Simulation summary

compound, symmetry, system, functional, calculated band gap [eV]
BiCa, "P6₃/mmc, hexagonal", +0.8% isotropic strain within the (0001) plane, DFT-r2SCAN, 0.00